Calculated properties

crystal  case  theory  remark  activation energy from the adsorbed reactant [eV]
surface reaction SiCl2(CH3)2_ads → SiCl(CH3)2_ads + Cl_ads on single-crystal Ru(0001)  -  RPBE//rev-vdW-DF2  the reactant is unbound in this method, so this means little  0.72
H transfer from adsorbed acac to the Ir(111) surface to form adsorbed CH3C(O)CC(CH3)O  acac: acetylacetonate  RPBE//rev-vdW-DF2  -  0.32